With PBEsol, we obtain for a neutral hydrogen interstitial defect in vacancy-ordered double perovskite cesium tin(IV) chloride (supercell of 36 atoms) (remark: doubtful: the moment doesn't fit the electron count, so bands are partly filled on this k-mesh) a total spin magnetic moment of the cell of 0.750 μ_B and a maximum local spin moment of 0.232 μ_B.

With LDA+U, we obtain for a chlorine-on-oxygen substitution (site 2 of 4) in vanadium(V) oxide (V2O5) (Pnma) (sublattice concentration 1/20) a total spin magnetic moment of the cell of 1 μ_B and a maximum local spin moment of 0.652 μ_B.